Calculated properties

formula  symmetry  theory  theoretical energy gap [eV]
LaLu31O32(O2)16  Cm  HSE06  5.87
Li2ZnGeO4  Pc  HSE06  5.10
K2Nb3F9  P-1  DD-r²SCANH with spin-orbit coupling  3.71
Ba4RuO6  R-3c  HSE06  1.88
GeAsSe  P2221  HSE06  2.08
BaAg3Te3  P63/m  HSE06  0.00
ZnSnN2  P3m1  DD-RSH-CAM with spin-orbit coupling  1.75
Ca5Pb2GaBr16  Cm  HSEsol  0.87